DFT results

* In₂WO₆ (Pnnm): HSE06 calculated minimum vertical gap between the valence and conduction bands 3.90 eV, bandgap calculated with spin–orbit coupling (SOC) 3.88 eV, calculated minimum direct band gap with spin-orbit coupling 3.88 eV
* NaNi(SO₄)F·2H₂O (P2₁/m): HSE06 calculated minimum vertical gap between the valence and conduction bands 6.21 eV
* Pb₃SnTe₄ (P4/mmm): HSE06 calculated minimum vertical gap between the valence and conduction bands 0.65 eV, bandgap calculated with spin–orbit coupling (SOC) 0.00 eV
* Li₄GeV₂SiO₁₀ (P4̄m2): HSE06 calculated minimum vertical gap between the valence and conduction bands 3.91 eV
* KBiO3 (Pn-3): HSE06 calculated minimum vertical gap between the valence and conduction bands 2.12 eV, bandgap calculated with spin–orbit coupling (SOC) 2.10 eV, calculated minimum direct band gap with spin-orbit coupling 2.17 eV [experimental value: KBiO3 (phase not stated): band gap 2.04 eV]
* LiCuCo₃O₈ (C2/m): HSE06 calculated minimum vertical gap between the valence and conduction bands 0.68 eV
* ZnCl₂ (zinc dichloride) (Pna2₁): HSE06 calculated minimum vertical gap between the valence and conduction bands 5.59 eV, bandgap calculated with spin–orbit coupling (SOC) 5.56 eV
* LiTlMnI4 (I-4): r²SCAN+U+rVV10 calculated minimum vertical gap between the valence and conduction bands 3.22 eV, bandgap calculated with spin–orbit coupling (SOC) 2.71 eV
* Cs2MoI6 (Fm-3m): HSE06 calculated minimum vertical gap between the valence and conduction bands 0.46 eV
* Tl₃Ce₃NpSe₈ (R3̄m): HSE06 calculated minimum vertical gap between the valence and conduction bands 1.66 eV
* T′-phase lanthanum cuprate: HSE06 calculated minimum vertical gap between the valence and conduction bands 2.63 eV
* K₅AuAs₂ (P6₃/mmc): r²SCAN+rVV10 calculated minimum vertical gap between the valence and conduction bands 0.78 eV, bandgap calculated with spin–orbit coupling (SOC) 0.67 eV
* Rb₂PbHf₃O₈ (R3m): HSE06 calculated minimum vertical gap between the valence and conduction bands 4.95 eV, bandgap calculated with spin–orbit coupling (SOC) 4.70 eV, calculated minimum direct band gap with spin-orbit coupling 4.72 eV
* RbZnInI₄ (P2₁/m): r²SCAN+rVV10 calculated minimum vertical gap between the valence and conduction bands 3.26 eV, bandgap calculated with spin–orbit coupling (SOC) 2.88 eV
* KZnAs (P6₃/mmc): HSE06 calculated minimum vertical gap between the valence and conduction bands 1.24 eV, bandgap calculated with spin–orbit coupling (SOC) 1.16 eV
* Na₃UPu₂S₆ (C2/m): HSE06 calculated minimum vertical gap between the valence and conduction bands 0.79 eV